DFT results

Hf₄Co₂NiPt in Pm (superlattice with 1/1 periodicity) was studied in r²SCAN, where its average nearest-neighbor distance around Ni (CN = 9) equals 2.680 Å and its average nearest-neighbor distance around Pt (CN = 9) equals 2.732 Å.